thorium(IV) nitride (Th3N4) (space group R-3m, no. 166), neutral thorium monovacancy (4-fold site), N-rich limit, 28-atom supercell / MACE-MPA-0 (machine-learned potential) / formation energy 5.34 eV
Sc4SeS3 (space group Pm-3m, no. 221), neutral sulfur monovacancy, 32-site supercell, all Δμ = 0 relative to the elemental phases / HSE06 (remark: doubtful: it includes the strain energy of another functional's geometry) / formation energy 3.86 eV
AuInSb (space group P3m1, no. 156), neutral indium monovacancy, 27-site supercell, all Δμ = 0 relative to the elemental phases / HSE06 (remark: doubtful: it includes the strain energy of another functional's geometry) / formation energy 0.64 eV
Cs2LaLuS4 (space group P-3m1, no. 164), neutral hydrogen at an interstitial site, 32-site supercell, all Δμ = 0 relative to the elemental phases / HSE06 (remark: doubtful: it includes the strain energy of another functional's geometry) / formation energy 1.88 eV